Computed values

According to r2SCAN+rVV10, the etch step (*Si)3SiCl + H2O(g) → (*Si)2SiCl(OH) + *SiH (H2O breaking the Si-Si back bond) on Si(111), with one Cl on each top Si atom (1.15 nm² cell) has a length of the new Si-O bond in the product of 1.66 Å and a length of the new Si-H bond in the product of 1.51 Å.